## romarchite (SnO), Au at an interstitial site (Au_i)
DD-RSH-CAM results
nearest-neighbour Au–Sn distance, charge state +1: 2.54 angstrom